Computed values

compound & system & method & remark & result \\
\hline
gaseous AlH2Cl & name: chlorodihydridoaluminium & PBE0-D3(BJ)//ωB97X-D3(BJ) & - & vertical IP 10.89 eV; AIE 10.55 eV \\
gaseous TeCl & name: tellurium monochloride & ωB97M-V//ωB97X-D3(BJ) & not checked against measurements & vertical IP 8.94 eV; AIE 8.89 eV; VEA 2.16 eV; vertical photodetachment energy of the anion 2.36 eV \\
gaseous GeH2Et & name: ethyldihydridogermanium & PBE0-D3(BJ)//ωB97X-D3(BJ) & not checked against measurements & vertical IP 7.98 eV; AIE 7.19 eV; VEA 0.75 eV; electron affinity E(optimized neutral) − E(optimized anion) 1.39 eV; vertical photodetachment energy of the anion 1.86 eV \\
gaseous Rh(O)H & name: hydridooxorhodium & PBE0-D3(BJ)//ωB97X-D3(BJ) & not checked against measurements & vertical IP 9.23 eV; AIE 9.06 eV; VEA 1.58 eV \\
gaseous SnF4(OMe2) & name: (dimethyl ether)tetrafluorotin & ωB97M-V//ωB97X-D3(BJ) & not checked against measurements & vertical IP 12.01 eV; adiabatic IP (cation fragments into a weakly bound complex) 10.39 eV; VEA 0.35 eV; adiabatic electron affinity EA_ad (anion fragments into a weakly bound complex) 1.83 eV; vertical detachment energy of the anion (weakly bound fragments) 4.25 eV \\
gaseous Si(iBu)Cl2 & name: dichloro(isobutyl)silicon & PBE0-D3(BJ)//ωB97X-D3(BJ) & not checked against measurements & vertical IP 8.14 eV; AIE 6.96 eV; VEA 1.19 eV; vertical photodetachment energy of the anion 2.78 eV \\
gaseous GaHCl2 & name: dichlorohydridogallium & CCSD(T)//ωB97X-D3(BJ) & - & vertical IP 11.73 eV \\
gaseous Sn(OH)(dmap) & name: (1-dimethylamino-2-propoxo)(hydroxo)tin & r²SCAN-D4//ωB97X-D3(BJ) & not checked against measurements & vertical IP 7.92 eV; AIE 7.61 eV \\
gaseous Mg(NEtMe)(OH) & name: (ethylmethylamido)(hydroxo)magnesium & B2GP-PLYP-D3(BJ)//ωB97X-D3(BJ) & not checked against measurements & vertical IP 7.46 eV; AIE 7.23 eV; electron affinity E(optimized neutral) − E(optimized anion) 0.31 eV; vertical photodetachment energy of the anion 0.93 eV \\
gaseous InMe3(C2H4) & name: (ethylene)trimethylindium & CCSD(T)//ωB97X-D3(BJ) & not checked against measurements & vertical IP 8.77 eV; AIE 7.77 eV; electron affinity E(optimized neutral) − E(optimized anion) 0.33 eV; vertical photodetachment energy of the anion 1.56 eV \\
gaseous NiH(dmap) & name: (1-dimethylamino-2-propoxo)hydridonickel & B2GP-PLYP-D3(BJ)//ωB97X-D3(BJ) & not checked against measurements & vertical IP 8.73 eV; VEA 1.04 eV; electron affinity E(optimized neutral) − E(optimized anion) 1.34 eV \\
gaseous CH2I & name: iodomethyl radical & B2GP-PLYP-D3(BJ)//ωB97X-D3(BJ) & not checked against measurements & vertical IP 8.32 eV; VEA 0.39 eV; electron affinity E(optimized neutral) − E(optimized anion) 1.02 eV; vertical photodetachment energy of the anion 1.83 eV \\
gaseous RhS2 & name: rhodium disulfide & r²SCAN-D4//ωB97X-D3(BJ) & not checked against measurements; a ground state's spin is unsure; a species has a lower, rearranged form; lacks the spin-orbit correction & vertical IP 8.96 eV; electron affinity E(optimized neutral) − E(optimized anion) 2.69 eV \\
gaseous Ni(MeCp)2 & name: bis(methylcyclopentadienyl)nickel & r²SCAN-D4//ωB97X-D3(BJ) & - & vertical IP 6.13 eV; AIE 5.82 eV \\
gaseous SiH3SiH & name: silylsilylene & r²SCAN-D4//ωB97X-D3(BJ) & this method's mean absolute error is over its lab check's limit & vertical IP 8.64 eV \\
gaseous RuCpH & name: (cyclopentadienyl)hydridoruthenium & B2GP-PLYP-D3(BJ)//ωB97X-D3(BJ) & not checked against measurements & vertical IP 7.44 eV; AIE 7.15 eV \\
gaseous BMe2(NH2) & name: aminodimethylborane & B2GP-PLYP-D3(BJ)//ωB97X-D3(BJ) & - & vertical IP 10.49 eV \\
gaseous MoCp2Br2 & name: dibromobis(cyclopentadienyl)molybdenum & PBE0-D3(BJ)//ωB97X-D3(BJ) & not checked against measurements & vertical IP 6.69 eV; AIE 6.52 eV; VEA 0.42 eV; adiabatic electron affinity EA_ad (anion fragments into a weakly bound complex) 1.77 eV; vertical detachment energy of the anion (weakly bound fragments) 3.22 eV \\
gaseous In(EtCp)Me2 & name: (ethylcyclopentadienyl)dimethylindium & ωB97M-V//ωB97X-D3(BJ) & not checked against measurements & vertical IP 7.72 eV; adiabatic IE with rearrangement upon ionization 7.12 eV; AEA with rearrangement upon electron attachment 0.51 eV; vertical detachment energy of the rearranged negative ion 1.50 eV \\
gaseous Ti(NH3) & name: amminetitanium & r²SCAN-D4//ωB97X-D3(BJ) & not checked against measurements & vertical IP 4.94 eV; AIE 4.93 eV \\
gaseous AlFCl2 & name: dichlorofluoroaluminium & B2GP-PLYP-D3(BJ)//ωB97X-D3(BJ) & - & vertical IP 12.20 eV; AIE 11.64 eV \\
gaseous [GaI3]2 & name: gallium triiodide dimer & PBE0-D3(BJ)//ωB97X-D3(BJ) & - & vertical IP 8.70 eV \\
gaseous Ta(NtBu)(NMe2)2 & name: (tert-butylimido)bis(dimethylamido)tantalum & ωB97M-V//ωB97X-D3(BJ) & not checked against measurements & vertical IP 6.43 eV; AIE 5.95 eV; VEA 0.44 eV; electron affinity E(optimized neutral) − E(optimized anion) 0.52 eV; vertical photodetachment energy of the anion 0.54 eV \\
gaseous HiPr-amd & name: N,N'-diisopropylacetamidine & r²SCAN-D4//ωB97X-D3(BJ) & this method's mean absolute error is over its lab check's limit & vertical IP 7.68 eV \\